rev-vdW-DF2 on r2SCAN+rVV10 geometries gives the reaction B-O + CH3OH → B-OCH3 + H-O of one molecule with one B-O bond in Si<sub>28</sub>B<sub>6</sub>P<sub>4</sub>O<sub>75</sub> glass (a borophosphosilicate with Si, B and P in the atomic proportions 14:3:2) (for cleavage of an individual 1.38 Å B–O bond chosen for a low-lying transition state, target B bearing 3 O, departing O shared by 1 B and 1 Si, bridging angle 127°) (remark: not checked against measurements; the glass is a bond-switching model) an E(pre-reaction complex) − E(empty glass) − E(free molecule) of -0.60 eV.